monoclinic ZrO2 in P21/c, Ta on Zr's site, charge 0, spin 1/2, about C1 symmetry, nucleus: Zr with 7 O at 2.05 to 2.28 Å, 3.44 Å from the atom with the most spin by DD-PBE0 on HSE06 geometries (remark: hardly checked against measurements for such a metal; the isotropic part lacks core polarization) => axial ⁹¹Zr hyperfine coupling b (A∥ = a + 2b) 0.67 MHz